Computed values

With r²SCAN on HSE06 geometries, we obtain for the W-vacancy pair (W_Hf–Va_O) in monoclinic HfO2 (charge +1, spin 1/2, on the O site with 4 Hf at a mean 2.20 Å, about C1 symmetry, nucleus: Hf with 7 O at 2.03 to 2.26 Å, 3.55 Å from the atom with the most spin) a Voronoi spin population of the atom of 0.002 electrons.
Calculations on the Au-Cr pair (Au_Si–Cr_i) in Si (charge 0, spin 3/2, about C3v symmetry, nucleus: Si with 4 Si at 2.36 to 2.42 Å and 1 Cr at 2.75 Å, 2.75 Å from the atom with the most spin, mean of 3 alike) with DFT-HSE06 (remark: may be spin-contaminated; sensitive to the k-mesh) yield a Voronoi spin population of the atom of 0.035 electrons, a s-orbital spin population in the atom's PAW sphere of -0.001 electrons, a l = 1 component of the spin population in the atom's PAW sphere of 0.002 electrons and a d-orbital spin population in the atom's PAW sphere of 0.003 electrons.